{"formula": "monoclinic O₂Zr", "sg": "#14", "case": "Pd_Zr defect, charge -1, spin 1/2, about C1 symmetry, nucleus: Zr with 7 O at 2.00 to 2.32 Å, 3.94 Å from the atom with the most spin", "xc": "DD-PBE0 on HSE06 geometries", "remark": "hardly checked against measurements for such a metal; the isotropic part is numerically unsure by about 3 MHz; the isotropic part lacks core polarization", "isotropic ⁹¹Zr hyperfine coupling a [MHz]": -5.29}
{"formula": "amorphous In-Ga-Zn-O (In:Ga:Zn = 3:2:1)", "case": "In atom (bonded to 6 O; 3.28 Å from the defect) at an O vacancy holding two H (charge +2; as one H on metal and a hydroxyl; the missing O was bonded to 2 In and 2 Ga; nearest metals Ga at 1.7 Å, In at 2.3 Å, In at 2.4 Å, Ga at 2.6 Å and In at 3.5 Å)", "xc": "LAK on r2SCAN geometries", "remark": "such values missed their lab check, which had only other elements; a learned potential made the glass", "quadrupole coupling C_Q of ¹¹⁵In [MHz]": 215}
{"formula": "c-In₂O₃", "case": "Be_In defect, charge 0, spin 1/2, on the In site with 6 O at a mean 2.19 Å, about C1 symmetry, nucleus: In with 6 O at 2.11 to 2.25 Å, 2.25 Å from the atom with the most spin", "xc": "DD-PBE0 on HSE06 geometries", "remark": "a lower, rearranged state exists; the isotropic part lacks core polarization", "isotropic ¹¹⁵In hyperfine coupling a [MHz]": -61.7, "axial ¹¹⁵In hyperfine coupling b (A∥ = a + 2b) [MHz]": -2.28}
{"formula": "fcc Rh Σ7 (321)[1̄11] symmetrical tilt boundary containing Zr", "case": "one solute atom per 0.81 nm²", "xc": "r2SCAN", "remark": "this method missed its lab check", "segregation energy from a substitutional site in bulk Rh (negative if bound) (most stable site) [eV]": -0.41}